{"formula": "Hf1 N2 O4 Sc2 Zr1", "sg": "C2, No. 5", "xc": "PBEsol", "volume [Å³/atom]": 12}
{"formula": "Ag1 K1 O2", "sg": "C2/c, No. 15", "case": "(001) biaxial strain, ε∥ = +1.5%, ε⊥ = 0", "xc": "PBEsol", "theoretical band gap [eV]": 1.3}
{"formula": "Ag2CuIn", "sg": "Pmmm", "xc": "HSE06", "lowest optical phonon at the zone centre (negative if imaginary) [cm⁻¹]": 84.07}
{"formula": "Ba1 Cd1 Pt4", "sg": "F-43m, No. 216", "case": "(001) biaxial strain, ε∥ = +2%, ε⊥ = 0", "xc": "r²SCAN+SOC", "density of states within about 0.2 eV of the Fermi level [states/eV per atom]": 0.768, "energy relative to the unstrained cell [meV/atom]": 13.60, "mean in-plane stress, positive in tension [GPa]": 5.287}